Formula  Space group  Method  Width of the hyperbolic region [eV]  Average interband ε₂ between 800 and 2500 nm
PtRhY2  No. 26  r2SCAN  0.00  34
Au2CuZn6  No. 12  r2SCAN  0.00  39
BFe4Lu  No. 191  r2SCAN  0.00  39
MgNiIr  Imma  r2SCAN  0.00  57
Ge2Pt3Sn2  No. 12  r2SCAN  0.00  44
FeLa2NZn  No. 123  r2SCAN  0.00  38
HfMg2Pt3  No. 164  r2SCAN  0.00  36
AgBa2Mg3  No. 166  r2SCAN  0.00  36